First-principles data

1. trigonal GaAlN2 [P3m1]: RPA@r2SCAN ΔE relative to the P-3m1 configuration 3.573 meV/atom
2. trigonal Sn4CuAuNi2 [P-31m]: DFT (LDA) (remark: doubtful: it includes the strain energy of another functional's geometry) ΔE relative to the P-3m1 configuration 8.924 meV/atom
3. monoclinic TaZr3C2 [Pm]: DFT (r2SCAN) (remark: doubtful: the cells may differ in a second way, such as a distortion that only some of them made, so their differences needn't come from the stated change) ΔE relative to the P-3m1 configuration -0.070 meV/atom
4. hexagonal FeMn [P6mm]: rev-vdW-DF2 (remark: doubtful: it includes the strain energy of another functional's geometry) ΔE relative to the P-3m1 configuration 446.6 meV/atom
5. monoclinic ZrSi3S8 [P2/m]: r2SCAN+rVV10 (remark: doubtful: it includes the strain energy of another functional's geometry) ΔE relative to the P-3m1 configuration -22.34 meV/atom
6. orthorhombic Pd2CeCaAs2 [Pmma]: MACE-MPA-0 (machine-learned potential) ΔE relative to the P-3m1 configuration 22.14 meV/atom
7. LiScTe2 [Pnnm]: PET-MAD-S 1.6 (machine-learned potential) ΔE relative to the P-3m1 configuration 40.68 meV/atom
8. trigonal ZrTaCSn [P3m1], P3m1-ordered, unlike-pair fraction 33%: LAK (remark: doubtful: it includes the strain energy of another functional's geometry) ΔE relative to the P-3m1 configuration 1.308 meV/atom